Compound; Symmetry; Functional; Computed minimum direct band gap with spin-orbit coupling [eV]
rhombohedral CaBi2ZrO6; R3, no. 146; r2SCAN meta-GGA; 3.09
Cs3AcSb2Te6; C2/m; r2SCAN+rVV10; 1.75
monoclinic TlInP2S7; C2, no. 5; r2SCAN+rVV10; 2.32
monoclinic C16H14BN6Tl; P21, no. 4; r2SCAN+rVV10; 3.26
monoclinic Hf2Pt2SnGe; Pm, no. 6; r2SCAN meta-GGA; 1.03
orthorhombic C2H6Cd3I6N2O2; Pnnm, no. 58; r2SCAN+rVV10; 2.77
orthorhombic BaCaSnSb2; Cmc21, no. 36; r2SCAN+rVV10; 0.11
orthorhombic Ra2ZnP2; Ibam, no. 72; r2SCAN+rVV10; 1.01
trigonal Li2TeBr6; P-31m, no. 162; r2SCAN+rVV10; 2.12
orthorhombic RbZnAuSe2; Cmme, no. 67; r2SCAN+rVV10; 1.81
monoclinic CuScSnTe3; C2/m, no. 12; r2SCAN+rVV10; 0.73
monoclinic IrSeI; C2/m, no. 12; r2SCAN+rVV10; 0.94
cubic LaNiSb; F-43m, no. 216; r2SCAN meta-GGA; 0.91
C5H12CuIN2S; P-1; r2SCAN+rVV10; 3.27
triclinic Bi14WO24; P1, no. 1; r2SCAN meta-GGA; 2.87
triclinic C16H16Cl4N2O6U; P-1, no. 2; r2SCAN+rVV10; 2.36
orthorhombic ordered Mg0.5Hg0.5S; Pna21, no. 33; r2SCAN meta-GGA; 1.78
monoclinic PbN2Br2; C2/m, no. 12; r2SCAN+rVV10; 2.93
monoclinic PbP2O7; P21, no. 4; r2SCAN meta-GGA; 2.60
monoclinic Rb3Ca2PaO6; C2/m, no. 12; r2SCAN meta-GGA; 3.63
triclinic Rb2HgIn2I6; P-1, no. 2; r2SCAN+rVV10; 1.97
monoclinic Rb2PbHfS4; C2/c, no. 15; r2SCAN+rVV10; 2.45
orthorhombic Y2MoTe3O12; Pnma, no. 62; r2SCAN+rVV10; 3.18
Sr5GeSb2; Pnma; r2SCAN+rVV10; 0.69
SnClF3; R-3; r2SCAN+rVV10; 2.92
monoclinic InGa2Sb3; Cc, no. 9; r2SCAN+rVV10; 0.10
orthorhombic Ba3In2WO9; Immm, no. 71; r2SCAN meta-GGA; 2.85
monoclinic lutetium tantalate (LuTaO4); P21/c, no. 14; r2SCAN meta-GGA; 4.15
rhombohedral CsBiZn2Br8; R-3, no. 148; r2SCAN+rVV10; 2.04
monoclinic RbSnClF2; Cm, no. 8; r2SCAN+rVV10; 4.04
AgHg2O2(NO3); Pnma; r2SCAN+rVV10; 0.89
tetragonal HgBeS2; P-4m2, no. 115; r2SCAN meta-GGA; 1.47